Simulation summary

We ran r2SCAN on NaNb3Cl8 in R-3m, #166 and found that its electrons per atom (filled shells, Nb 4d) is 3.8, its band centre from the valence band top (filled shells, Nb 4d) is -2.99 eV, its electrons per atom (filled shells, Cl 3p) is 5.4 and its band centre from the valence band top (filled shells, Cl 3p) is -5.21 eV. When K2Li2ThO4 in C2/m, #12 is calculated with r2SCAN, the nearest neighbours (Li–O) is 1.91 Å, the nearest neighbours (Th–O) is 2.30 Å and the nearest neighbours (K–O) is 2.79 Å. When the Mössbauer signal from 193Ir nuclei in WCrNiIr in Pmmm, #47 is calculated with r2SCAN, the isomer shift against Ir metal (Ir) is 1.47 mm/s. When C9H13Cl2N3O4PtS in P-1, #2 is calculated with r2SCAN+rVV10, the electron mass (at 3° from [10−1]) is 12 m_e and the electron mass (at 30° from [101]) is 16 m_e. We ran r2SCAN on V3RuIr2 in P4/mmm, #123 and found that its mean Bader charge (V) is 1.17 e, its mean Bader charge (Ru) is -1.06 e and its mean Bader charge (Ir) is -1.22 e. When ErCu3Fe4O12 in Im-3 is calculated with r2SCAN+U, the mean Bader basin volume (Er) is 12.3 Å³, the mean Bader basin volume (Cu) is 9.2 Å³, the mean Bader basin volume (Fe) is 7.2 Å³ and the mean Bader basin volume (O) is 10.9 Å³. We ran r2SCAN on titanium nickelide in I4/mmm, #139 and found that its calculated band gap is 0.00 eV. Experiment gives TiNi (phase not stated) a band gap of 0 eV (metallic, no gap). When AgCoF3 in C2/m, #12 is calculated with r2SCAN+U shifted to the HSE06 gap, the refractive index at long wavelengths is 1.67, the electronic permittivity is 2.78, the refractive index at 589 nm is 1.70, the birefringence at long wavelengths is 0.077, the birefringence at 589 nm is 0.092 and the Abbe number is 30.